First-principles data

Task: estimate the harmonic transition-state theory on rev-vdW-DF2 result for the reaction Mo((CH3)3CN)2(N(CH3)2)2* → Mo((CH3)3CN)2(N(CH3)2)* + N(CH3)2* on Mo(110) precovered with 9.1 H per nm² (1.75 nm² cell) (remark: this method missed its lab check on clean surfaces' barriers; may be too fast, as any rise to the separated fragments isn't counted).
Answer: 200 °C forward rate constant, log10(k/s⁻¹) 5.9, 300 °C forward rate constant, log10(k/s⁻¹) 7.2, 400 °C forward rate constant, log10(k/s⁻¹) 8.1 and log10 of the probability of reaction per impinging gas molecule at 300 °C, provided the layer does not block it 0.0

Task: estimate the harmonic transition-state theory on rev-vdW-DF2 result for the reaction MoBr* + H* → Mo* + HBr* on Mo/N-terminated β-Mo2N(001) (remark: this method missed its lab check on barriers; the program warned about an electronic state; probably too high; no saddle, and the path may rise further).
Answer: log10 of the forward rate constant in site⁻¹ s⁻¹ at 200 °C and unit coverages -13.7, log10 of the forward rate constant in site⁻¹ s⁻¹ at 300 °C and unit coverages -8.8, log10 of the forward rate constant in site⁻¹ s⁻¹ at 400 °C and unit coverages -5.4 and common logarithm of the rate constant of the back reaction in s⁻¹ per site, at 300 °C and unit coverages 11.7

Q: What does harmonic transition-state theory on RPBE//rev-vdW-DF2 give for the reaction Rh(EtCp)(chd)* + O* → Rh(EtCp)* + cyclo[CH(O)CH2CH2CHCHCH]* on Rh(111) (chd: 1,3-cyclohexadiene) (remark: the path may rise further; only an estimate, as no saddle converged)?
A: The log10 of the forward rate constant in site⁻¹ s⁻¹ at 200 °C and unit coverages is 0.8, the log10 of the forward rate constant in site⁻¹ s⁻¹ at 300 °C and unit coverages is 2.8, the log10 of the forward rate constant in site⁻¹ s⁻¹ at 400 °C and unit coverages is 4.3 and the common logarithm of the rate constant of the back reaction in s⁻¹ per site, at 300 °C and unit coverages is -7.2.

Task: estimate the harmonic transition-state theory on r2SCAN+rVV10//rev-vdW-DF2 result for the reaction H2O* → OH* + H* on Ir(111) precovered with 9.7 O per nm² (1.03 nm² cell) (remark: the same calculation in rev-vdW-DF2 missed its lab check on clean surfaces' barriers; the layer rearranges into a higher form than its reference, and a lower one may exist; the search may have missed a lower arrangement of the layer).
Answer: 200 °C forward rate constant, log10(k/s⁻¹) -0.1, 300 °C forward rate constant, log10(k/s⁻¹) 2.1, 400 °C forward rate constant, log10(k/s⁻¹) 3.6, common logarithm of the rate constant of the back reaction in s⁻¹ per site, at 300 °C and unit coverages 9.6 and log10 of the probability of reaction per impinging gas molecule at 300 °C, provided the layer does not block it -9.6

Q: What does harmonic transition-state theory on optB88-vdW//rev-vdW-DF2 give for the surface reaction NiCl2* → NiCl* + Cl* on the Ni-terminated δ-Ni2Si(100) surface (axes b < a < c) (remark: the same calculation in rev-vdW-DF2 missed its lab check on barriers)?
A: The 200 °C forward rate constant, log10(k/s⁻¹) is 10.2, the 300 °C forward rate constant, log10(k/s⁻¹) is 10.7, the 400 °C forward rate constant, log10(k/s⁻¹) is 11.0, the common logarithm of the rate constant of the back reaction in s⁻¹ per site, at 300 °C and unit coverages is 9.7 and the reactive sticking coefficient at 300 °C (log10) is 0.0.

Q: What does harmonic transition-state theory on rev-vdW-DF2 give for CCCC(ads) → 2 C2(ads) on RuAl(100) with Al termination (remark: this method missed its lab check on barriers)?
A: The 200 °C forward rate constant, log10(k/s⁻¹) is 7.0, the 300 °C forward rate constant, log10(k/s⁻¹) is 8.1, the 400 °C forward rate constant, log10(k/s⁻¹) is 8.8 and the common logarithm of the rate constant of the back reaction in s⁻¹ per site, at 300 °C and unit coverages is 7.8.

Task: estimate the harmonic transition-state theory on RPBE//rev-vdW-DF2 result for TaHF4* → TaF4* + H* on the Al-terminated Al3Ta(110) surface.
Answer: 200 °C forward rate constant, log10(k/s⁻¹) 10.8, 300 °C forward rate constant, log10(k/s⁻¹) 11.3, 400 °C forward rate constant, log10(k/s⁻¹) 11.6 and common logarithm of the rate constant of the back reaction in s⁻¹ per site, at 300 °C and unit coverages 12.4

Q: What does harmonic transition-state theory on rev-vdW-DF2 give for HCOOH* + F* -> HCOO* + HF* on W (110) (remark: this method missed its lab check on barriers)?
A: The log10 of the forward rate constant in site⁻¹ s⁻¹ at 200 °C and unit coverages is 9.3, the log10 of the forward rate constant in site⁻¹ s⁻¹ at 300 °C and unit coverages is 10.3 and the log10 of the forward rate constant in site⁻¹ s⁻¹ at 400 °C and unit coverages is 11.0.

Task: estimate the harmonic transition-state theory on r2SCAN+rVV10//rev-vdW-DF2 result for transfer of one I atom from adsorbed cyclo[C(CH2CH3)(SiI2)CHCHCHCH] to the surface, giving cyclo[C(CH2CH3)(SiI)CHCHCHCH]*, on the silicon-terminated (111) facet of NiSi2 (remark: the same calculation in rev-vdW-DF2 missed its lab check on barriers).
Answer: 200 °C forward rate constant, log10(k/s⁻¹) 7.9, 300 °C forward rate constant, log10(k/s⁻¹) 8.8, 400 °C forward rate constant, log10(k/s⁻¹) 9.4 and common logarithm of the rate constant of the back reaction in s⁻¹ per site, at 300 °C and unit coverages 3.0

Task: estimate the harmonic transition-state theory on rev-vdW-DF2 result for the reaction C2H2* → 2 CH* on Si-terminated C49-TiSi2(021) (axes a < c < b) (remark: this method missed its lab check on barriers).
Answer: 200 °C forward rate constant, log10(k/s⁻¹) 6.6, 300 °C forward rate constant, log10(k/s⁻¹) 7.8, 400 °C forward rate constant, log10(k/s⁻¹) 8.6, common logarithm of the rate constant of the back reaction in s⁻¹ per site, at 300 °C and unit coverages 0.0 and reactive sticking coefficient at 300 °C (log10) 0.0

Q: What does harmonic transition-state theory on RPBE//rev-vdW-DF2 give for RhCl(CO)* decomposition to RhCl* + CO* on an Si-terminated MnP-type RhSi(011) slab with axes labelled so that b < a < c (remark: the barrier may be far too high, as the path may not begin at the reactant's lowest pose)?
A: The 200 °C forward rate constant, log10(k/s⁻¹) is 4.0, the 300 °C forward rate constant, log10(k/s⁻¹) is 5.5, the 400 °C forward rate constant, log10(k/s⁻¹) is 6.6 and the common logarithm of the rate constant of the back reaction in s⁻¹ per site, at 300 °C and unit coverages is 11.5.

Q: What does harmonic transition-state theory on r2SCAN+rVV10//rev-vdW-DF2 give for CCN(ads) → CN(ads) + C(ads) on Si-terminated NbSi2(10-12) (remark: the same calculation in rev-vdW-DF2 missed its lab check on barriers; the surface itself rearranges)?
A: The 200 °C forward rate constant, log10(k/s⁻¹) is -3.4, the 300 °C forward rate constant, log10(k/s⁻¹) is -0.4, the 400 °C forward rate constant, log10(k/s⁻¹) is 1.7 and the common logarithm of the rate constant of the back reaction in s⁻¹ per site, at 300 °C and unit coverages is 5.4.

Task: estimate the harmonic transition-state theory on r2SCAN+rVV10//rev-vdW-DF2 result for surface decomposition of SiCl2I* to SiCl2* + I* on the Si termination of tetragonal-phase MoSi2(112) (remark: the same calculation in rev-vdW-DF2 missed its lab check on barriers).
Answer: 200 °C forward rate constant, log10(k/s⁻¹) 10.3, 300 °C forward rate constant, log10(k/s⁻¹) 10.7, 400 °C forward rate constant, log10(k/s⁻¹) 10.9 and common logarithm of the rate constant of the back reaction in s⁻¹ per site, at 300 °C and unit coverages 6.8

Q: What does harmonic transition-state theory on r2SCAN+rVV10//rev-vdW-DF2 give for CH3C(O)O* + O* -> CH2C(O)O* + OH* on Ni (111) (remark: the same calculation in rev-vdW-DF2 missed its lab check on barriers; the barrier may be too low, as DFT didn't follow the whole path)?
A: The log10 of the forward rate constant in site⁻¹ s⁻¹ at 200 °C and unit coverages is -0.6, the log10 of the forward rate constant in site⁻¹ s⁻¹ at 300 °C and unit coverages is 1.6, the log10 of the forward rate constant in site⁻¹ s⁻¹ at 400 °C and unit coverages is 3.1 and the common logarithm of the rate constant of the back reaction in s⁻¹ per site, at 300 °C and unit coverages is 6.5.

Task: estimate the harmonic transition-state theory on rev-vdW-DF2 result for the reaction Ru(EtCp)(dmpd)* → Ru(cyclo[C(CHCH3)CHCHCHCH])(dmpd)* + H* on Ru(10-11) (dmpd: 2,4-dimethylpentadienyl) (remark: this method missed its lab check on barriers).
Answer: 200 °C forward rate constant, log10(k/s⁻¹) 10.4, 300 °C forward rate constant, log10(k/s⁻¹) 10.9, 400 °C forward rate constant, log10(k/s⁻¹) 11.2 and reactive sticking coefficient at 300 °C (log10) 0.0

Task: estimate the harmonic transition-state theory on rev-vdW-DF2 result for the reaction cyclo[C(CH2CH3)(SiCl)CHCHCHCH]* → cyclo[C(CH2CH3)(Si)CHCHCHCH]* + Cl* on Ni/Si-terminated NiSi(010) (axes b < a < c) (remark: this method missed its lab check on barriers).
Answer: 200 °C forward rate constant, log10(k/s⁻¹) 9.8, 300 °C forward rate constant, log10(k/s⁻¹) 10.3, 400 °C forward rate constant, log10(k/s⁻¹) 10.7 and common logarithm of the rate constant of the back reaction in s⁻¹ per site, at 300 °C and unit coverages 9.7

Task: estimate the harmonic transition-state theory on optB88-vdW//rev-vdW-DF2 result for the adsorbed-state dissociation Al(N(CH3)2)Cl2* → AlCl2* + N(CH3)2* on CoAl(110) terminated by both Al and Co (remark: the same calculation in rev-vdW-DF2 missed its lab check on barriers).
Answer: 200 °C forward rate constant, log10(k/s⁻¹) 6.9, 300 °C forward rate constant, log10(k/s⁻¹) 7.9, 400 °C forward rate constant, log10(k/s⁻¹) 8.6, common logarithm of the rate constant of the back reaction in s⁻¹ per site, at 300 °C and unit coverages 10.2 and reactive sticking coefficient at 300 °C (log10) 0.0

Q: What does harmonic transition-state theory on r2SCAN+rVV10//rev-vdW-DF2 give for *CH3C(C)CH3 → *CH3C(C)CH2 + *H on the Al/Ni-terminated NiAl(110) facet (remark: the same calculation in rev-vdW-DF2 missed its lab check on barriers; the surface itself rearranges)?
A: The 200 °C forward rate constant, log10(k/s⁻¹) is 0.8, the 300 °C forward rate constant, log10(k/s⁻¹) is 2.6, the 400 °C forward rate constant, log10(k/s⁻¹) is 3.9 and the common logarithm of the rate constant of the back reaction in s⁻¹ per site, at 300 °C and unit coverages is 5.5.

Task: estimate the harmonic transition-state theory on RPBE//rev-vdW-DF2 result for *SiClF → *SiCl + *F on the Si/Ti-terminated Ti5Si3(0001) facet (remark: the program warned about an electronic state; the barrier may be too low, as DFT didn't follow the whole path).
Answer: 200 °C forward rate constant, log10(k/s⁻¹) 9.6, 300 °C forward rate constant, log10(k/s⁻¹) 10.2 and 400 °C forward rate constant, log10(k/s⁻¹) 10.6

Task: estimate the harmonic transition-state theory on RPBE//rev-vdW-DF2 result for the reaction Cu(Cp)* → Cu(cyclo[CCHCHCHCH])* + H* on Al-terminated θ-CuAl2(001).
Answer: 200 °C forward rate constant, log10(k/s⁻¹) -5.5, 300 °C forward rate constant, log10(k/s⁻¹) -2.4, 400 °C forward rate constant, log10(k/s⁻¹) -0.2 and common logarithm of the rate constant of the back reaction in s⁻¹ per site, at 300 °C and unit coverages 1.3

Task: estimate the harmonic transition-state theory on RPBE//rev-vdW-DF2 result for the reaction CH2NH* → CH2* + NH* on Hf/N-terminated HfN(100) (remark: the program warned about an electronic state).
Answer: 200 °C forward rate constant, log10(k/s⁻¹) 0.6, 300 °C forward rate constant, log10(k/s⁻¹) 2.8, 400 °C forward rate constant, log10(k/s⁻¹) 4.4, common logarithm of the rate constant of the back reaction in s⁻¹ per site, at 300 °C and unit coverages 5.0 and reactive sticking coefficient at 300 °C (log10) -1.6

Task: estimate the harmonic transition-state theory on optB88-vdW//rev-vdW-DF2 result for H2O* + F* -> HF* + OH* on Cu (111) (remark: the same calculation in rev-vdW-DF2 missed its lab check on barriers; a lower minimum lies just before the saddle).
Answer: log10 of the forward rate constant in site⁻¹ s⁻¹ at 200 °C and unit coverages 10.5, log10 of the forward rate constant in site⁻¹ s⁻¹ at 300 °C and unit coverages 10.8 and log10 of the forward rate constant in site⁻¹ s⁻¹ at 400 °C and unit coverages 11.1

Q: What does harmonic transition-state theory on rev-vdW-DF2 give for the CH3* → CH2* + H* step on ruthenium/silicon-terminated CsCl-type RuSi(110) (remark: this method missed its lab check on barriers)?
A: The 200 °C forward rate constant, log10(k/s⁻¹) is 5.7, the 300 °C forward rate constant, log10(k/s⁻¹) is 6.7, the 400 °C forward rate constant, log10(k/s⁻¹) is 7.5 and the common logarithm of the rate constant of the back reaction in s⁻¹ per site, at 300 °C and unit coverages is 10.1.

Task: estimate the harmonic transition-state theory on r2SCAN+rVV10//rev-vdW-DF2 result for *CH3C(CH)N → *CH3CCH + *N on the Co/Si-terminated CoSi(100) facet (remark: the same calculation in rev-vdW-DF2 missed its lab check on barriers; the slab's lower magnetic state isn't used).
Answer: 200 °C forward rate constant, log10(k/s⁻¹) -2.4, 300 °C forward rate constant, log10(k/s⁻¹) 0.4 and 400 °C forward rate constant, log10(k/s⁻¹) 2.4

Q: What does harmonic transition-state theory on rev-vdW-DF2 give for the formation of Al(Cp)* and N(CH3)2* from Al(N(CH3)2)(Cp)* over the mixed Al/Sc-terminated (111) facet of Al3Sc (remark: this method missed its lab check on barriers)?
A: The 200 °C forward rate constant, log10(k/s⁻¹) is 6.1, the 300 °C forward rate constant, log10(k/s⁻¹) is 7.5, the 400 °C forward rate constant, log10(k/s⁻¹) is 8.4 and the common logarithm of the rate constant of the back reaction in s⁻¹ per site, at 300 °C and unit coverages is 9.0.

Q: What does harmonic transition-state theory on rev-vdW-DF2 give for Al(acac)Cl2* → AlCl2* + acac* on the Al/Rh-terminated RhAl(110) surface (acac: acetylacetonate) (remark: this method missed its lab check on barriers; DFT didn't follow the whole path)?
A: The 200 °C forward rate constant, log10(k/s⁻¹) is 1.2, the 300 °C forward rate constant, log10(k/s⁻¹) is 3.8, the 400 °C forward rate constant, log10(k/s⁻¹) is 5.6, the common logarithm of the rate constant of the back reaction in s⁻¹ per site, at 300 °C and unit coverages is 8.1 and the reactive sticking coefficient at 300 °C (log10) is -2.3.